tetragonal Ga$_{2}$ZnV (space group I-4m2) by PET-MAD-S 1.6 (machine-learned potential) → lowest zone-center optical phonon frequency (negative if imaginary) 121.1 cm^-1
trigonal ordered Cs$_{0.5}$Na$_{0.5}$CdSb (space group P-3m1), -1.5% axial strain in the [1-100] direction by r²SCAN (remark: doubtful: the gap is so narrow that the bands may be crossed or inverted) → calculated minimum direct band gap 0.105 eV
monoclinic RuMo$_{5}$ (space group C2/m) by HSE12s → calculated band gap E$_{g}$ 0.00 eV
B2 CuTi by PBEsol (remark: doubtful) → mean density of states in a window of roughly ±0.2 eV centred on E$_{F}$ 0.946 states/eV per atom